{"compound": "Ta₂NbN₃", "space_group": "P6̄2c, #190", "system": "neutral interstitial oxygen atom (Oᵢ), simulation box of 36 atoms", "method": "PBEsol", "greatest distance moved by any host atom [angstrom]": 0.074}
{"compound": "TiAlO3", "space_group": "R3c", "system": "(11-20) surface, 7.4 Å film", "method": "LDA", "mean density of states in a window of roughly ±0.2 eV centred on EF [states/eV per atom]": 0.432, "spin polarization near the Fermi level [%]": 90.29, "largest atomic spin magnetic moment [Bohr magnetons]": 0.718}